Simulation summary

When the gas-phase reaction InMe(OMe)2 → InMe(OMe) + OMe is calculated with PBE0-D3(BJ), the In-O distance to the leaving ligand in the reactant is 1.989 Å, the total Wiberg-Mayer bond order to the leaving ligand is 0.75, the relaxed force constant of the bond that breaks is 277 N/m, the Bader charge on the leaving ligand in the reactant is -0.66 e and the electronic dissociation energy to unrelaxed fragments is 306 kJ/mol.

We ran PBE0-D3(BJ) on the gas-phase reaction InMe2(O2CH) → InMe2 + O2CH and found that its In-O distance to the leaving ligand in the reactant is 2.262 Å, its total Wiberg-Mayer bond order to the leaving ligand is 0.68, its Bader charge on the leaving ligand in the reactant is -0.74 e and its electronic dissociation energy to unrelaxed fragments is 487 kJ/mol.

We ran PBE0-D3(BJ) on the gas-phase reaction In(thd)3 → In(thd)2 + thd (thd: 2,2,6,6-tetramethyl-3,5-heptanedionato) and found that its In-O distance to the leaving ligand in the reactant is 2.143 Å, its total Wiberg-Mayer bond order to the leaving ligand is 0.78, its Bader charge on the leaving ligand in the reactant is -0.71 e and its electronic dissociation energy to unrelaxed fragments is 462 kJ/mol.

When the gas-phase reaction InBr3(thf) → InBr3 + THF (thf: tetrahydrofuran) is calculated with PBE0-D3(BJ), the In-O distance to the leaving ligand in the reactant is 2.241 Å, the total Wiberg-Mayer bond order to the leaving ligand is 0.30, the relaxed force constant of the bond that breaks is 88 N/m, the Bader charge on the leaving ligand in the reactant is 0.08 e and the electronic dissociation energy to unrelaxed fragments is 119 kJ/mol.